First-principles data

formula, system, method, surface energy per unit area [J m⁻²]
α-tellurium dioxide, "(1 0 0) face, film 12.1 angstroms in thickness", MACE-MPA-0 (machine-learned potential), 0.4